First-principles data

r²SCAN+rVV10 run on Rb3La2YSe6 (C2/m, #12) finished: volume = 32.5 Å³/atom
r²SCAN run on Hf8Pd3Zn (P4/mmm, #123) finished: volume = 19.3 Å³/atom